Pb2V3O9 (Cc) / r2SCAN+U / conduction-band effective mass along the [101] axis: 1.3 m_0 / electron effective mass along [010]: 28 m_0